With rVV10, we obtain for SrHfCu4Al2 [P-6m2] an electronic DOS in a window of about ±0.2 eV centered on the Fermi energy of 0.475 states/eV per atom.